First-principles data

formula & symmetry & theory & result \\
\hline
ordered Hf$_{0.5}$Ti$_{0.5}$Au$_{3}$ & C2/m & r²SCAN & density of states at the Fermi level with spin-orbit coupling 0.46 per eV per atom \\
Hf$_{4}$Ni$_{3}$Ir & Pmm2 & r²SCAN & density of states at the Fermi level with spin-orbit coupling 0.62 per eV per atom; cohesive energy with SOC 6.16 eV atom⁻¹ \\
La$_{3}$Pt$_{2}$Ga$_{3}$ & Cmcm & r²SCAN & density of states at the Fermi level with spin-orbit coupling 0.70 per eV per atom \\
CaLaMg$_{2}$Sn$_{2}$ & P$\bar{3}$m1 & r²SCAN & density of states at the Fermi level with spin-orbit coupling 0.35 per eV per atom \\
HfZr$_{2}$Ni$_{2}$ & P4/mbm & r²SCAN & density of states at the Fermi level with spin-orbit coupling 1.03 per eV per atom; cohesive energy with SOC 5.59 eV atom⁻¹ \\
BaSn$_{2}$Ge$_{2}$ & I4/mmm & r²SCAN & density of states at the Fermi level with spin-orbit coupling 0.35 per eV per atom \\
Mn2Pt2O7 & Fd-3m & r2SCAN+U & density of states at the Fermi level with spin-orbit coupling 0.29 per eV per atom \\
Zr$_{2}$PtGa & P2$_{1}$/m & r²SCAN & density of states at the Fermi level with spin-orbit coupling 0.80 per eV per atom \\
Mg$_{14}$NiSn & P$\bar{6}$m2 & r²SCAN & density of states at the Fermi level with spin-orbit coupling 0.34 per eV per atom \\
MgTi2Ir3 & P4/mmm & r²SCAN & density of states at the Fermi level with spin-orbit coupling 0.52 per eV per atom; cohesive energy with SOC 5.87 eV atom⁻¹ \\
K$_{3}$Au$_{5}$In & Imma & r²SCAN & density of states at the Fermi level with spin-orbit coupling 0.29 per eV per atom \\
Rh5Pt6In & Cmmm & r²SCAN & density of states at the Fermi level with spin-orbit coupling 1.29 per eV per atom \\
La$_{6}$Sb$_{3}$TeSe$_{2}$ & C2/m & r2SCAN+rVV10 & density of states at the Fermi level with spin-orbit coupling 0.42 per eV per atom \\
Ca$_{5}$PtAu$_{4}$ & P4/mmm & r²SCAN & density of states at the Fermi level with spin-orbit coupling 0.49 per eV per atom \\
Ta$_{3}$W$_{2}$Mo & P4/mmm & r²SCAN & density of states at the Fermi level with spin-orbit coupling 0.74 per eV per atom \\
Ca$_{3}$Pt$_{2}$ & R$\bar{3}$ & r²SCAN & density of states at the Fermi level with spin-orbit coupling 0.40 per eV per atom; cohesive energy with SOC 4.17 eV atom⁻¹ \\
Sr$_{3}$Au$_{2}$Sn$_{7}$ & P2/m & r²SCAN & density of states at the Fermi level with spin-orbit coupling 0.32 per eV per atom \\
ScPt5 & Cmmm & r²SCAN & density of states at the Fermi level with spin-orbit coupling 0.94 per eV per atom; cohesive energy with SOC 5.68 eV atom⁻¹ \\
SrPd6Sb4 & P-6m2 & r²SCAN & density of states at the Fermi level with spin-orbit coupling 0.40 per eV per atom \\
La2Ir3PtP4 & P-4m2 & r²SCAN & density of states at the Fermi level with spin-orbit coupling 0.41 per eV per atom; cohesive energy with SOC 5.67 eV atom⁻¹ \\
Sc$_{8}$CTe$_{4}$S$_{3}$ & R$\bar{3}$m & r²SCAN & density of states at the Fermi level with spin-orbit coupling 0.37 per eV per atom \\
UCrGa$_{2}$ & P2$_{1}$/m & r²SCAN & density of states at the Fermi level with spin-orbit coupling 0.50 per eV per atom \\
Hf$_{6}$RhIr$_{5}$ & C2/m & r²SCAN & density of states at the Fermi level with spin-orbit coupling 0.38 per eV per atom; cohesive energy with SOC 7.15 eV atom⁻¹ \\
ordered Hf$_{0.5}$Zr$_{1.5}$Cu & P4/mmm & r²SCAN & density of states at the Fermi level with spin-orbit coupling 0.82 per eV per atom; cohesive energy with SOC 5.17 eV atom⁻¹ \\